According to r²SCAN+rVV10, an unsupported (101) nanosheet comprising 8 cationic layers of orthorhombic Pca21-HfO2 (clean slab at -3% equibiaxial strain, polar axis along [001], surfaces named for the initial (as-cut) polarization direction) (remark: not checked against measurements; the film left that phase as it relaxed, and what it became depends on the search) has an average bond length of 2-fold coordinated O at the positive polar surface of 2.03 Å, an average Bader charge on O atoms bonded to 2 cations at the positively polarized surface of -1.27 e, an average bond length of 3-fold coordinated O at the positive polar surface of 2.14 Å and an average Bader charge on O atoms bonded to 3 cations at the positively polarized surface of -1.31 e.

At the r²SCAN+rVV10 level, an unsupported (111) nanosheet comprising 5 cationic layers of orthorhombic Pca21-ZrO2 (polar axis: c, adsorbates: none) (remark: not checked against measurements) shows a ⟨M–O⟩ bond length of 2-coordinated O at the negative polar (P⁻) termination of 2.00 Å, a ⟨q_Bader⟩ of O bound to 2 cations at the P− face of -1.25 e, a ⟨M–O⟩ bond length of 3-coordinated O at the negative polar (P⁻) termination of 2.15 Å, a ⟨q_Bader⟩ of O bound to 3 cations at the P− face of -1.34 e, a ⟨M–O⟩ bond length of 4-coordinated O at the negative polar (P⁻) termination of 2.21 Å and a ⟨q_Bader⟩ of O bound to 4 cations at the P− face of -1.34 e.

At the r²SCAN+rVV10 level, a free-standing (111) slab of monoclinic (P21/c) Hf0.5Zr0.5O2 with 6 cation layers (Hf planes alternating with Zr planes, no capping or adsorbates) (remark: not checked against measurements) shows a mean surface M–(μ_2-O) bond distance of 2.00 Å, an average q_Bader of surface O bound to 2 cations of -1.26 e, a mean surface M–(μ_3-O) bond distance of 2.15 Å, an average q_Bader of surface O bound to 3 cations of -1.33 e, a mean surface M–(μ_4-O) bond distance of 2.21 Å and an average q_Bader of surface O bound to 4 cations of -1.35 e.